Calculated properties

formula & method & nearest-neighbour distance to Al at the saddle point for the most facile hop [angstrom] & saddle-point height over the outermost atom of the clean surface, lowest-energy hopping path [angstrom] & Bader charge at the transition state of the lowest-barrier hop [e] & absolute value of the Hirshfeld-projected spin moment on the adatom, easiest-hop TS [μB] \\
\hline
a single Co adatom on Al(110) & r²SCAN+rVV10 & 2.30 & 0.59 & -2.09 & 1.27 \\